Computed values

formula & symmetry & functional & result \\
\hline
YBi$_{3}$Te$_{6}$ & P2$_{1}$/m & r2SCAN+rVV10 & number of 5p electrons per tellurium atom in filled states 4.4; occupied Te 5p band center relative to the valence band maximum -2.47 eV \\
Zr$_{5}$Cu$_{4}$Zn & P4/mmm & DFT (r2SCAN) & number of 4d electrons per zirconium atom in filled states 3.3; normalized first moment of the occupied Zr 4d projected density of states about E$_{F}$ -1.91 eV; number of 3d electrons per copper atom in filled states 9.6; normalized first moment of the occupied Cu 3d projected density of states about E$_{F}$ -3.33 eV; number of 3d electrons per zinc atom in filled states 9.9; normalized first moment of the occupied Zn 3d projected density of states about E$_{F}$ -7.25 eV \\
CuCr$_{2}$O$_{4}$H & P$\bar{6}$m2 & r2SCAN+U & number of 3d electrons per copper atom in filled states 9.6; occupied Cu 3d band center relative to the valence band maximum -1.53 eV; number of 3d electrons per chromium atom in filled states 4.1; occupied Cr 3d band center relative to the valence band maximum -2.96 eV; number of 2p electrons per oxygen atom in filled states 5.0; occupied O 2p band center relative to the valence band maximum -4.72 eV \\
Li$_{4}$Ni$_{3}$SnO$_{8}$ & C2/m & r2SCAN+U & number of 2p electrons per oxygen atom in filled states 5.1; occupied O 2p band center relative to the valence band maximum -3.20 eV \\
K2Li2ThS4 & C2/m & DFT (r2SCAN) & number of 3p electrons per potassium atom in filled states 6.0; occupied K 3p band center relative to the valence band maximum -12.89 eV; number of 6d electrons per thorium atom in filled states 2.3; number of 5f electrons per thorium atom in filled states 0.7; occupied Th 5f band center relative to the valence band maximum -0.74 eV; number of 3p electrons per sulfur atom in filled states 5.0 \\
Ag$_{9}$Ge$_{2}$O$_{8}$I & C2/m & DFT (r2SCAN) & number of 2p electrons per oxygen atom in filled states 5.1; normalized first moment of the occupied O 2p projected density of states about E$_{F}$ -3.85 eV; number of 5p electrons per iodine atom in filled states 5.5; normalized first moment of the occupied I 5p projected density of states about E$_{F}$ -1.92 eV \\
Sr10Cu5W4MoO30 & I4/m & r2SCAN+U & number of 3d electrons per copper atom in filled states 9.1; occupied Cu 3d band center relative to the valence band maximum -3.42 eV; number of 5d electrons per tungsten atom in filled states 3.0; occupied W 5d band center relative to the valence band maximum -4.56 eV; number of 4d electrons per molybdenum atom in filled states 3.3; occupied Mo 4d band center relative to the valence band maximum -4.60 eV \\
PdTeCl2 & P-1 & r2SCAN+rVV10 & number of 4d electrons per palladium atom in filled states 9.1; occupied Pd 4d band center relative to the valence band maximum -2.46 eV; number of 5s electrons per tellurium atom in filled states 1.9; occupied Te 5s band center relative to the valence band maximum -10.94 eV; number of 5p electrons per tellurium atom in filled states 3.5; occupied Te 5p band center relative to the valence band maximum -3.46 eV \\
C$_{4}$H$_{6}$Cl$_{4}$Cu$_{4}$N$_{4}$ & P2$_{1}$/c & r2SCAN+rVV10 & number of 1s electrons per hydrogen atom in filled states 0.6; occupied H 1s band center relative to the valence band maximum -6.15 eV; number of 3p electrons per chlorine atom in filled states 5.6; occupied Cl 3p band center relative to the valence band maximum -4.04 eV \\
Y3NiAl3Si2 & P-62m & DFT (r2SCAN) & number of 4d electrons per yttrium atom in filled states 2.3; normalized first moment of the occupied Y 4d projected density of states about E$_{F}$ -2.64 eV; number of 3d electrons per nickel atom in filled states 8.9; normalized first moment of the occupied Ni 3d projected density of states about E$_{F}$ -2.33 eV; number of 3p electrons per aluminum atom in filled states 2.2; normalized first moment of the occupied Al 3p projected density of states about E$_{F}$ -3.49 eV \\
C$_{17}$H$_{18}$N$_{2}$O$_{2}$ & P$\bar{1}$ & r2SCAN+rVV10 & number of 2p electrons per nitrogen atom in filled states 3.4; occupied N 2p band center relative to the valence band maximum -5.48 eV \\
C$_{5}$H$_{9}$AuBr$_{3}$N & Pnma & r2SCAN+rVV10 & number of 2p electrons per nitrogen atom in filled states 3.3; occupied N 2p band center relative to the valence band maximum -5.39 eV; number of 1s electrons per hydrogen atom in filled states 0.7; occupied H 1s band center relative to the valence band maximum -4.92 eV; number of 5d electrons per gold atom in filled states 9.1; occupied Au 5d band center relative to the valence band maximum -4.11 eV \\